Crystal	Method	Remark	Formation energy (reference species: Ir(s), CH4(g), H2(g)) [eV]
iridium cyclopentadienyl cyclo-CH2CH2CHCHCH2CHCHCH adsorbate on the Ir(100) surface	rev-vdW-DF2	this method missed its lab check; an adsorbate's ring lies on the surface, and has nearly left its metal	9.88